{"formula": "Cu2Al2TeS3", "sg": "C2", "case": "N on S's site, site 2b at 0 0.77 0.5, in the growth that favours it most", "xc": "r2SCAN with HSE06 band edges", "E_form at the VBM (q = 0) [eV]": 2.94, "E_form at the VBM (q = -1) [eV]": 3.05}